{"compound": "pristine molybdenum (110) substrate", "system": "surface Mo atom (bonded to 10 Mo, and to O of the adsorbate; 0.1 Å above the adsorbate-free surface's top heavy atom) beside intact adsorbed BuOH, coverage 0.89 per nm²", "method": "RPBE ΔSCF on r2SCAN+rVV10 geometries", "remark": "its lab check passed, but had no case like this", "Mo 3d5/2 binding energy (referenced to the Fermi level, calibrated to one measured line) [eV]": 227.88, "Mo 3d5/2 binding energy shift relative to the substrate peak [eV]": -0.02}
{"compound": "dimerized (100) face of Si0.5Ge0.5, each dimer carrying OH on its silicon atom and H on its germanium atom, with the OH groups zigzagging from side to side along the row", "system": "Mo atom (bonded to 2 O and 2 Cl, and to O of the surface) of intact adsorbed MoO2Cl2, coverage 0.82 per nm²", "method": "PBEsol ΔSCF on r2SCAN+rVV10 geometries", "remark": "its lab check passed, but had no case like this; one random arrangement of the alloy; its calibration, in a metal, may not carry over; at best metastable, as a reacted form is lower; less sure, as electrons probably drifted into a level that the hole pulls down; functionals disagree widely; less sure for a transition metal in a compound", "Mo 3d5/2 core-level binding energy (CLBE, from the surface's pre-adsorption vacuum level, aligned to one measured peak) [eV]": 235.74}
{"compound": "pristine copper (111) substrate", "system": "Mo atom (in Cl4Mo; bonded to 4 Cl, and to 3 Cu of the surface) of the adsorbed product of the step MoCl5 → MoCl4* + Cl*, coverage 1.14 per nm²", "method": "r2SCAN ΔSCF on r2SCAN+rVV10 geometries", "remark": "its lab check passed, but had no case like this; its calibration, in a metal, may not carry over; the product may have lower forms; about the mean of a spin-split line; less sure for a transition metal in a compound", "Mo 3d5/2 binding energy (referenced to the Fermi level, calibrated to one measured line) [eV]": 228.12}
{"compound": "pristine aluminum (111) substrate", "system": "Mo atom (in Cl4Mo; bonded to 4 Cl, and to 4 Al of the surface) of the adsorbed product of the step MoCl5 → MoCl4* + Cl*, coverage 0.91 per nm²", "method": "RPBE ΔSCF on r2SCAN+rVV10 geometries", "remark": "its lab check passed, but had no case like this; its calibration, in a metal, may not carry over; the product may have lower forms; about the mean of a spin-split line; less sure for a transition metal in a compound", "Mo 3d5/2 binding energy (referenced to the Fermi level, calibrated to one measured line) [eV]": 227.78}
{"compound": "Mo(110)/a-Al2O3/Mo(110) stack with 6.2 extra O atoms per nm²", "system": "added Mo atom (bonded to 4 O at 2.03 to 2.17 Å and 2 Mo at 2.52 to 2.97 Å; 1.9 Å into the amorphous Al2O3 from the electrode's outer plane) at Mo on Al's site (1.9 Å into the amorphous Al2O3 from the electrode's outer plane) in a stack", "method": "LAK ΔSCF on r2SCAN geometries", "remark": "atoms' shifts narrowly missed their lab check; one small model of the interface; the stack has a lower, rebuilt form; includes a wider rearrangement of the stack; a final state screened by an electron from the metal, up to 1 eV under the poorly screened one", "Mo 3d5/2 binding energy relative to the Fermi level, calibrated to one measured line [eV]": 228.38, "ΔBE of Mo 3d (reference: mean line inside the electrode, defect absent) [eV]": 0.27}
{"compound": "fluorinated (-111) facet of m-HfO2 (θ_F = 18.3 nm⁻²)", "system": "Mo atom (bonded to 6 C) of intact adsorbed Mo(CO)6, coverage 0.76 per nm²", "method": "PBEsol ΔSCF on r2SCAN+rVV10 geometries", "remark": "its lab check passed, but had no case like this; the surface is metastable, as it has a lower form; its calibration, in a metal, may not carry over; a bond of the surface opens; less sure for a transition metal in a compound", "Mo 3d5/2 core-level binding energy (CLBE, from the surface's pre-adsorption vacuum level, aligned to one measured peak) [eV]": 234.63}
{"compound": "pristine tungsten (110) substrate", "system": "Mo atom (in Cl2MoO; bonded to O and 2 Cl, and to 2 W of the surface) of the adsorbed product of the step MoO2Cl2 → MoOCl2* + O*, coverage 0.88 per nm²", "method": "RPBE ΔSCF on r2SCAN+rVV10 geometries", "remark": "its lab check passed, but had no case like this; its calibration, in a metal, may not carry over; the product may have lower forms; less sure for a transition metal in a compound", "Mo 3d5/2 binding energy (referenced to the Fermi level, calibrated to one measured line) [eV]": 227.92}
{"compound": "bare alpha-Al2O3 (0001)", "system": "Mo atom (in F4Mo; bonded to 4 F, and to 3 O of the surface) of reacted MoF6 (split into F4Mo (on Al and O) and 2 × F (on Al)), coverage 0.73 per nm²", "method": "PBEsol ΔSCF on r2SCAN+rVV10 geometries", "remark": "its lab check passed, but had no case like this; its calibration, in a metal, may not carry over; other products may be lower; less sure, as electrons probably drifted into a level that the hole pulls down; functionals disagree widely; less sure for a transition metal in a compound", "Mo 3d5/2 core-level binding energy (CLBE, from the surface's pre-adsorption vacuum level, aligned to one measured peak) [eV]": 238.60}
{"compound": "bare monoclinic ZrO2(-111)", "system": "Mo atom (bonded to 6 C) of intact adsorbed Mo(CO)6, coverage 0.75 per nm²", "method": "r2SCAN ΔSCF on r2SCAN+rVV10 geometries", "remark": "its lab check passed, but had no case like this; its calibration, in a metal, may not carry over; less sure for a transition metal in a compound", "Mo 3d5/2 core-level binding energy (CLBE, from the surface's pre-adsorption vacuum level, aligned to one measured peak) [eV]": 233.12}
{"compound": "fully H-covered Si(111) (one terminal H per top Si)", "system": "Mo atom (in ClMoO2; bonded to 2 O and Cl, and to Si of the surface) of the adsorbed product of the step Si-H* + MoO2Cl2 → Si-MoO2Cl* + HCl, coverage 0.87 per nm²", "method": "HSE06 ΔSCF on r2SCAN+rVV10 geometries", "remark": "its lab check passed, but had no case like this; its calibration, in a metal, may not carry over; the product may have lower forms; less sure, as electrons probably drifted into a level that the hole pulls down; less sure for a transition metal in a compound", "Mo 3d5/2 core-level binding energy (CLBE, from the surface's pre-adsorption vacuum level, aligned to one measured peak) [eV]": 236.15}
{"compound": "hydroxylated α-cristobalite SiO2(101) (single silanols, 4.9 OH/nm²)", "system": "Mo atom (in C12H31MoN4; bonded to 4 N, and to O of the surface) of the adsorbed product of the step O-H* + Mo(NtBu)2(NMe2)2 → O-Mo(NtBu)(NHtBu)(NMe2)2*, coverage 0.61 per nm²", "method": "HSE06 ΔSCF on r2SCAN+rVV10 geometries", "remark": "its lab check passed, but had no case like this; its calibration, in a metal, may not carry over; the product may have lower forms; functionals disagree widely; less sure for a transition metal in a compound", "Mo 3d5/2 core-level binding energy (CLBE, from the surface's pre-adsorption vacuum level, aligned to one measured peak) [eV]": 237.02}
{"compound": "pristine (001) facet of C54-type TiSi2", "system": "Mo atom (in F4Mo; bonded to 4 F, and to 2 Si of the surface) of reacted MoF6 (split into F4Mo (on Si and Ti) and 2 × F (on Ti)), coverage 0.64 per nm²", "method": "PBEsol ΔSCF on r2SCAN+rVV10 geometries", "remark": "its lab check passed, but had no case like this; the thin slab distorts; the surface is metastable, as it has a lower form; its calibration, in a metal, may not carry over; other products may be lower; less sure for a transition metal in a compound", "Mo 3d5/2 binding energy (referenced to the Fermi level, calibrated to one measured line) [eV]": 229.01}